Calculated properties

Within r²SCAN, Mg6SnPbNF (space group F-43m) (remark: without LO-TO splitting) is found to have a highest-frequency Γ mode without LO–TO splitting of 501 1/cm.